First-principles data

the aqueous cleavage of the Si-O bond of Si(OH)2F-OSiH3 (a cluster model of SiO2) by water (helped by H2SO4), 3 further explicit waters, etchant at 1 mol/L, its parts already together, associative path
functional: PBE0-D3(BJ)/SMD//B3LYP-D4
remark: this method missed its lab check; in ωB97M-V/SMD it lies below a neighboring minimum, so is no barrier from that side
TS3 free energy referenced to the free reactants (H transfer, 25 °C): 54.2 kJ mol⁻¹

a free-standing (101) film of 8 cation layers cut from polar orthorhombic (Pca21) Hf0.5Zr0.5O2, polar axis c, Hf and Zr in alternate planes, with 1 × (F⁻ added on the positive face and H⁺ added on the negative face) per 37 Å² cell
functional: LDA on r²SCAN+rVV10 geometries
remark: not checked against measurements
surface formation energy (mean of both faces, relative to the crystal and free HF at 0 K): 1.28 J/m2
energy with respect to the bulk monoclinic (P21/c) phase and isolated HF at 0 K: 409.9 meV per cation
parent-crystal ΔE vs. bulk monoclinic (P21/c): 43.3 meV per cation
E(products) − E(reactants) per pair of charges put on the faces when the bare slab takes up HF: -3.579 eV

bare Cu(111) versus methylated amorphous SiO2 (a model of SiOCH), with 2.8 Si-CH3 and 1.4 OH per nm², initial uptake of tricarbonyl(2,3-dimethylbutadiene)ruthenium after the inhibitor pyridine (100 Pa; a full layer wherever it stays), precursor at 10 Pa
functional: transition-state theory on r²SCAN+rVV10 (no better than guessing on published processes)
remark: this method missed its lab check on sticking probabilities; first steps on ideal surfaces, not a film's selectivity; one patch of a glass that a learned potential made; the limits are for a further step that takes 1 s or no time; the slab may have a lower form; this approach missed its lab check on selectivity; uptake on Cu(111) may be too low; uptake on SiOCH may be too low
lower bound on the orders of magnitude by which uptake is faster on Cu(111) than on SiOCH at 250 °C: -21.9
upper limit of the common logarithm of the uptake rate on Cu(111) divided by that on SiOCH, 250 °C: -20.3

monoclinic Ga1 In1 O4 Zn1 (P2/m), aluminum–oxygen complex (Al(Ga)–O(i)), cation-ordered cell, minimum-energy defect configuration for every charge state
functional: r2SCAN meta-GGA
remark: not checked against measurements
minimum principal component of the elastic dipole tensor, charge state +2, Fermi level at the valence band maximum (positive for expansion): 3.2 eV
middle of the three eigenvalues of the elastic dipole P, charge state q = +2, Fermi level pinned at the VBM, P > 0 for expansion: 14.6 eV
maximum eigenvalue of the elastic dipole tensor Pij for q = +2 and EF = E_VBM (positive = expansive): 21.3 eV

gaseous TiFCl2, name: dichlorofluorotitanium
functional: ωB97M-V//ωB97X-D3(BJ)
vertical ionization potential: 9.59 eV

amorphous In-Ga-Zn oxide (In:Ga:Zn = 1:4:1), metal with the most spin at an O vacancy holding one H (charge 0; with one electron trapped on metals)
functional: r2SCAN meta-GGA
remark: not checked against measurements; a learned potential made the glass; this method's Ga and In couplings were 30 to 70% too small in two measured radicals; the isotropic part lacks core polarization; such forms are almost never the stable ones; most sites may ionize in a larger cell
isotropic ⁶⁹Ga hyperfine coupling (mean over 7 sites where that is Ga): 2390 MHz
isotropic ⁶⁹Ga hyperfine coupling (lowest of 7 sites where that is Ga): 1175 MHz
isotropic ⁶⁹Ga hyperfine coupling (highest of 7 sites where that is Ga): 3810 MHz
scatter (1σ) of the isotropic ⁶⁹Ga hyperfine coupling (over 7 sites where that is Ga): 822 MHz
isotropic ⁶⁹Ga hyperfine coupling (mean over the 3 sites where it's bonded to 3 O): 1759 MHz
isotropic ⁶⁹Ga hyperfine coupling (mean over the 3 sites where it's bonded to 4 O): 2984 MHz

P-doped silica glass (PSG, atomic P/Si = 1/8, Si32P4O74 supercell), reaction Si-O + H2O → Si-OH + H-O of one molecule with one Si-O bond, site selected as typical, Si–O distance 1.62 Å, first shell of 4 O for the attacked Si and 2 Si for the leaving O, Si–O–Si = 137°
functional: r²SCAN+rVV10
remark: the glass is a bond-switching model; includes a lasting rearrangement of the glass
ZPVE contribution to the reactant-complex energy (w.r.t. the infinitely separated molecule and glass): 0.11 eV
zero-point energy (ZPE) contribution to the transition state energy, referenced to the isolated molecule and the empty glass: -0.01 eV
ZPE(products) − ZPE(free reactant molecule) − ZPE(empty glass): 0.11 eV

otherwise hydrogen-terminated Si(001) 2x1 surface, reaction CH3* + H* → CH4(g) (recombinative desorption) at the two atoms of one dimer (Ge-CH3 and Ge-H), lateral cell area of 2.36 nm²
functional: transition-state theory on HSE06-D3(BJ)//r²SCAN+rVV10
remark: r2SCAN+rVV10 missed its lab check on barriers
lg(k/s⁻¹) at 400 °C: -4.8
lg(k/s⁻¹) at 600 °C: -0.6
lg(k/s⁻¹) at 800 °C: 2.0
lg(k/s⁻¹) at 1000 °C: 3.9

HF-induced splitting of Si(OSiH3)2(OH)-OH (SiO2 model cluster) at its Si–O bond under aqueous conditions, microsolvated by 3 extra waters, 1 mol/L etchant, associative route
functional: LC-ωPBE-D3(BJ)/SMD//B3LYP-D4
remark: this method missed its lab check
ΔG(separated reactants → reactant complex) at 25 °C: 17.8 kJ mol⁻¹
ΔG_TS1 referenced to the separate reactants (Si–F bond making and H transfer, T = 25 °C): 57.1 kJ mol⁻¹
Gibbs free energy of the first intermediate (adduct) relative to the separated reactants at 25 °C: 47.2 kJ mol⁻¹
free energy of the second transition state (2 hydrogen transfers) with respect to the isolated reactants at 25 °C: 55.3 kJ mol⁻¹
ΔG(separated reactants → adduct Int2) at 25 °C: 26.5 kJ mol⁻¹
Gibbs free energy change from the isolated reactants to transition state 3 (silicon–oxygen bond scission) at 25 °C: 40.8 kJ mol⁻¹

In-Ga-O in the amorphous phase (In:Ga at. ratio 2:1), In atom (bonded to 5 O; to 6 O without the defect; 2.63 Å from the defect) at an O vacancy (charge +2; the missing O was bonded to 2 In and 2 Ga; nearest metals Ga at 2.2 Å, In at 2.6 Å, In at 2.7 Å, Ga at 2.7 Å and Ga at 3.4 Å)
functional: HSE06 on r²SCAN geometries
remark: such values missed their lab check, which had only other elements; a learned potential made the glass
¹¹⁵In nuclear quadrupole coupling constant (C_Q): 221 MHz

amorphous Si3N4 with 4.3 NH2 and 4.3 NH per nm², reaction [C5H7O2]* + RuCpEt(CO)2 → [C5H7O2]Ru(C5H5)Et(CO)* + CO (RuCpEt(CO)2 = dicarbonyl(cyclopentadienyl)(ethyl)ruthenium) at a full inhibitor layer of acetylacetone (enol) (bound by Hacac + NH2* → C5H7O2* + NH3; 3.4 per nm²), 1.16 nm² cell, gas at 10 Pa
functional: transition-state theory on rev-vdW-DF2//r²SCAN+rVV10
remark: not checked against measurements; an unconfirmed saddle; its edge-sharing tetrahedra may be unusually reactive; one patch of a glass that a learned potential made; the slab has a lower form; with estimated vibrations
Arrhenius Ea of the reaction from the adsorbed state at 250 °C: 2.15 eV
log10 k_fwd (k_fwd in s⁻¹, adsorbed reactant) at 250 °C: -9.3
decadic logarithm of the reverse reaction rate constant, k in s⁻¹, at 250 °C: 9.1
decadic logarithm of the reaction probability per incident molecule at 250 °C: -22.7

Ga-Zn-O in the amorphous phase (Ga:Zn at. ratio 1:5), O atom (neighbours Zn at 1.85 Å (which has 3 O), Zn at 1.89 Å (4 O), Zn at 1.89 Å (4 O); 3.14 Å from the defect) at interstitial H (charge 0; as H on metal; nearest metals Zn at 1.7 Å, Zn at 1.8 Å, Zn at 3.1 Å, Zn at 3.3 Å and Ga at 3.3 Å)
functional: LAK on r²SCAN geometries
remark: a learned potential made the glass; the structure isn't a minimum in HSE06; this form is never the stable one in HSE06
¹⁷O isotropic hyperfine coupling constant: -14.8 MHz
principal ¹⁷O HFCC (smallest in magnitude): -2.3 MHz
principal value of A(¹⁷O) with the second-largest magnitude: -2.6 MHz
largest-magnitude principal value of the ¹⁷O hyperfine tensor: -39.4 MHz

2H-MoS2 (P6_3/mmc), tungsten in an interstitial position (W(i))
functional: DD-RSH-CAM
remark: a lower state may be missing; spin-orbit coupling matters here, and is left out; less sure for a partly filled d or f shell; this method missed its lab check
charge-state transition level (+3/+2) referenced to the VBM: 0.39 eV
charge-state transition level (+3/+2) under the CBM: 1.07 eV

Ti(CH3)Cl3(ads) + AlCl3(ads) → Ti(CH3)Cl2(ads) + AlCl4(ads) on Al-terminated γ-TiAl(110)
functional: harmonic transition-state theory on RPBE//rev-vdW-DF2
remark: may include the slab's own magnetism; further bonds break past the saddle
log10 of the reverse rate constant in s⁻¹ at 300 °C, per site at unit coverages: 10.5

a-Al2O3 with a surface OH coverage of 7.2 per nm², reaction O-H* + GeH4 → O-GeH3* + H2, slab cell with a surface area of 1.11 nm²
functional: ωB97M-V//r²SCAN+rVV10
remark: r2SCAN+rVV10 missed its lab check on barriers; a higher saddle may lie on the way; a lower path may exist; one patch of a glass that a learned potential made; other bonds change too; the slab has a lower form
transition-state energy relative to the separated reactants: 1.45 eV

N(Si)2(Al) dangling-bond defect near the interfaces of Si3N4 with the polar faces of Al0.25Ga0.75N, 1.1 Å into the amorphous Si3N4 from interface 1, the metal face, (0001), of Al0.25Ga0.75N against Si3N4
functional: HSE06 hybrid DFT
remark: one site in one model; the carrier is trapped on other atoms nearby; this method missed its lab check
Fermi level position above the Al0.25Ga0.75N VBM where the stable charge state changes between 0 and -1: 1.23 eV
(0/-1) charge transition level below the CBM of Al0.25Ga0.75N: 2.49 eV
defect level (0/-1) above EV of a-Si3N4: 0.54 eV
EC − Et (0/-1, a-Si3N4): 3.90 eV